{"compound": "amorphous phase of In-Ga-Zn-O with 2:1:1 cation stoichiometry", "system": "O atom (of a hydroxyl; neighbours Zn at 1.92 Å (which has 4 O), In at 2.28 Å (6 O), In at 2.33 Å (5 O); H at 0.991 Å; 0.99 Å from the defect) at interstitial H (charge -1; as a hydroxyl; nearest metals Zn at 2.4 Å, Zn at 2.5 Å, In at 2.6 Å, In at 2.8 Å and In at 3.0 Å)", "method": "r2SCAN ΔSCF", "remark": "a learned potential made the glass; metals trap two of the electrons, and in HSE06 such forms are almost never as stable as charge +1; without the cell's charged background, about 0.2 eV higher per unit of positive charge", "oxygen 1s core-level binding energy minus its mean value in the film without defects [eV]": 1.14}
{"compound": "clean (0001) facet of Ru", "system": "reaction Hf(NMe2)4 → Hf(NMe2)3* + NMe2* (Hf(NMe2)4 = tetrakis(dimethylamido)hafnium) at a full inhibitor layer of methanesulfonic acid (bound by MeSO3H → CH3SO3* + ½ H2; 5.7 per nm²), less one molecule per cell,, 1.57 nm² supercell, gas pressure 10 Pa", "method": "transition-state theory on optB88-vdW//r2SCAN+rVV10", "remark": "not checked against measurements; from a constrained structure, not a true saddle; the final products' energy is unknown; with estimated vibrations", "lg(r_net / s⁻¹) per site, competing pathways excluded, T = 150 °C": -43.5, "lg(r_net / s⁻¹) per site, competing pathways excluded, T = 250 °C": -36.1, "lg(r_net / s⁻¹) per site, competing pathways excluded, T = 350 °C": -31.4}
{"compound": "ordered Hf0.5Zr0.5O2", "space_group": "Cmmm, No. 65", "system": "B(O), 4j position with 2 Hf + 1 Zr coordination, d_mean = 2.10 Å", "method": "DD-RSH-CAM", "remark": "an unsure finite-size correction; a charge may not be stable", "(+5/+4) CTL above the VBM [eV]": 3.87, "(+5/+4) CTL below the CBM [eV]": 2.58}
{"compound": "dimer-reconstructed Si(100)-(2×1) surface, each dimer atom capped by one H, after uptake of 2.5 HF nm⁻²", "system": "periodic surface cell, 1.18 nm² in area", "method": "r2SCAN+rVV10", "remark": "a rebuilt layer, which a real surface needn't reach", "pre-modification mean Bader charge of surface Si that becomes bonded to 1 added H [e]": 0.68, "q_Si from Bader analysis, averaged over surface Si with 1 bonded added H, after modification [e]": 1.38, "average backbond length to Si before the modification for surface Si bound to 1 of the added H (intact backbonds only) [Å]": 2.356, "dbb(Si–Si), mean over intact back bonds, after modification, surface Si bonded to 1 added H [Å]": 2.342}
{"compound": "interstitial H near the interface of monoclinic HfO2(001) on amorphous SiO2", "system": "1.5 Å into the amorphous SiO2 from interface 1, bonded to 1 O at charge +1, bonded to 1 Hf + 1 Si at charge -1", "method": "r2SCAN meta-GGA", "remark": "one site in one model; the same calculation in HSE06 missed its lab check", "defect level (+1/-1) measured from the valence band edge of monoclinic HfO2 [eV]": 3.19}
{"compound": "single O-for-N substitution at an inner site of unsupported monolayer MoSi2N4", "method": "HSE06 hybrid DFT", "remark": "such sites, shapes and spins missed their lab check", "net spin magnetic moment (q = +1) [Bohr magnetons]": 0.0, "dNN(O–Si), q = +1 [Å]": 1.73, "Bader (QTAIM) charge of the O atom, q = +1 [e]": -1.41, "net spin magnetic moment (q = -1) [Bohr magnetons]": 0.0, "dNN(O–Mo), q = -1 [Å]": 2.02, "Bader (QTAIM) charge of the O atom, q = -1 [e]": -1.08}
{"compound": "gaseous AlH2(N(CH3)2)", "system": "at 10 Pa with 100 Pa N2 as the bath gas", "method": "unimolecular rate theory on PBE0-D3(BJ)", "remark": "the same calculation in ωB97M-V missed its lab check on main-group rates", "log10 of the total first-order rate constant for one-step unimolecular decomposition, in s⁻¹, at 100 °C": -10.1, "log10 of the total first-order rate constant for one-step unimolecular decomposition, in s⁻¹, at 200 °C": -4.4, "log10 of the total first-order rate constant for one-step unimolecular decomposition, in s⁻¹, at 300 °C": -1.0, "log10 of the total first-order rate constant for one-step unimolecular decomposition, in s⁻¹, at 400 °C": 1.1, "thermal decomposition temperature, defined by k = 0.01 s⁻¹ for total one-step unimolecular decomposition [°C]": 265}
{"compound": "α-cristobalite SiO2(101) with 2.4 OSiMe3 and 2.4 OH per nm²", "system": "band of the antisymmetric Si-O stretch of O bonded to two Si (the lower in wavenumber of 2 such; 3 modes per cell), 1.6 nm² cell", "method": "DFT (PBEsol)", "remark": "not checked against measurements; one of several forms of this termination; rough, from few k-points", "integrated IR absorption intensity per cell, summed over both in-plane polarisations [km/mol]": 47}
{"compound": "FE ZrO2(111) (Pca2_1) between (111)-oriented rhodium plates with no voltage across them", "system": "6 cation planes thick, fcc Rh strained to fit the film, abrupt single-domain model, polarization counted from cubic fluorite, at the interface that the polarization points toward", "method": "r2SCAN+rVV10", "remark": "not checked against measurements", "number of contacts from film O to electrode Rh, normalized by interface area [per nm²]": 6.6, "min. contact length (film O to electrode Rh) [Å]": 2.01, "avg. contact length, film O to electrode Rh [Å]": 2.06, "number of contacts from film Zr to electrode Rh, normalized by interface area [per nm²]": 30.6, "min. contact length (film Zr to electrode Rh) [Å]": 2.87, "avg. contact length, film Zr to electrode Rh [Å]": 3.31}
{"compound": "the gas-phase dissociation InMe(NEt2)⁺ → In(NEt2) + CH3⁺", "method": "ωB97M-V//ωB97X-D3(BJ)", "remark": "not checked against measurements", "ΔE_diss(0 K) [eV]": 4.86}
{"compound": "amorphous phase of In-Ga-Zn-O with 1:4:1 cation stoichiometry", "system": "In atom (bonded to 5 O at 2.03 to 2.52 Å), melt-quench model no. 1, without defects", "method": "r2SCAN meta-GGA", "remark": "such values missed their lab check, which had only other elements; a learned potential made the glass", "nuclear quadrupole interaction constant C_Q(¹¹⁵In) [MHz]": -245, "quadrupolar asymmetry": 0.75}
{"compound": "one Zn atom filling a single Ni vacancy 0.2 Å beneath the Al/Ni-terminated (110) facet of NiAl", "method": "rev-vdW-DF2", "height of Zn relative to the top atomic plane of the clean surface [Å]": 0.50, "off-site displacement of Zn [Å]": 0.70, "shortest Zn–Al distance [Å]": 2.62, "shortest Zn–Ni distance [Å]": 2.87, "partial charge on Zn from Bader analysis [e]": -0.50, "maximum host-atom displacement [Å]": 0.09}
{"compound": "amorphous phase of In-Ga-Zn-O with 4:2:3 cation stoichiometry", "system": "O atom (bonded to 3 In and 1 Zn; 3.82 Å from the defect) at interstitial H (charge -1; as a hydroxyl; nearest metals Ga at 2.4 Å, Zn at 2.5 Å, Ga at 2.8 Å, Ga at 2.9 Å and In at 3.0 Å)", "method": "HSE06 on r2SCAN geometries", "remark": "such values missed their lab check; a learned potential made the glass; it may ionize in a larger cell; metals trap two of the electrons, and in HSE06 such forms are almost never as stable as charge +1; includes a lasting rearrangement of the glass", "C_Q(¹⁷O) [MHz]": -1.92}
{"compound": "free pair of neutral sodium and aluminum atoms", "system": "lowest-energy state found, separate α and β spatial orbitals", "method": "scalar-relativistic r2SCAN", "2M_S at R = 2.4 Å": 2, "2M_S at R = 2.6 Å": 2}
{"compound": "reaction cyclo[CH(SiH3)CHCHCHCH]* → cyclo[CH(SiH2)CHCHCHCH]* + H* on Si-terminated hexagonal MoSi2(10-11)", "method": "harmonic transition-state theory on r2SCAN+rVV10//rev-vdW-DF2", "remark": "the same calculation in rev-vdW-DF2 missed its lab check on barriers; the saddle is mainly another motion than the bond's breaking", "log10 k_fwd (s⁻¹) at 200 °C": 5.8, "log10 k_fwd (s⁻¹) at 300 °C": 6.8, "log10 k_fwd (s⁻¹) at 400 °C": 7.4, "log10 of the reverse rate coefficient in s⁻¹ per surface site at 300 °C, for unit coverages of the reacting species": -2.0, "reactive sticking coefficient at 300 °C (log10)": -0.2}
{"compound": "amorphous phase of In-Ga-Zn-O with 1:1:4 cation stoichiometry", "system": "O atom (bonded to 2 In and 1 Zn at 1.94 to 2.13 Å), melt-quench model no. 4, without defects", "method": "r2SCAN with semicore states", "remark": "such values missed their lab check; a learned potential made the glass", "C_Q(¹⁷O) [MHz]": 4.56}